First-principles data

## GaN(0001), with three Cl for every four top Ga atoms, recoil ejection of N from the surface, kick along the outward normal to the N atom, which has 4 N-Ga bonds to the surface and lies 2.76 Å below the highest atom, 1.05 nm² cell at 0 K, one trajectory after a recoil of 12.44 eV
r2SCAN molecular dynamics results
mag. moment on the N (atomic spheres, 49.71 fs): 1.74 μB
mag. moment on the N (atomic spheres, 64.56 fs): 1.87 μB
mag. moment on the N (atomic spheres, 76.51 fs): 1.90 μB
mag. moment on the N (atomic spheres, 90.89 fs): 1.92 μB